When ordered NbReS₃.₅Te₀.₅ (Pm, No. 6) (ε = +1.5% along [010], all other strain components zero) is calculated with HISS, the electron effective mass is 0.88 m_e.
When AuS₂Br (C222₁, No. 20) is calculated with SCAN+rVV10, the electron effective mass is 0.37 m_e.
When SrHfTeO6 (P312) is calculated with mTASK, the electron effective mass is 0.77 m_e.
We ran vdW-DF-cx on TeAsBr (P3m1) and found that its electron effective mass is 0.21 m_e.